Formula; Symmetry; Theory; Remark; Energy of mixing from Pb3SSe2 and Sn3SSe2 in the Immm structure [meV/atom]
Pb₅SnS₂Se₄; C2/m; DFT (r2SCAN); doubtful: the cell and its end members may not have kept one structure; 4.115
Sn3Pb3S2Se4; C2; optB86b-vdW; doubtful: it includes the strain energy of another functional's geometry; 2.719